First-principles data

Compound  Space group  System  Method  α(248 nm) [per μm]  Theoretical maximum solar cell efficiency for a film 500 nm thick [%]  ε$_{∞}$ (IPA)
Al$_{3}$MnSb$_{3}$Te$_{2}$Zn  R3m  gap: HSE06, wavelength: 248, thickness: 500  r2SCAN+rVV10 with independent particles and HSE06's gap  143.75  17.5  8.83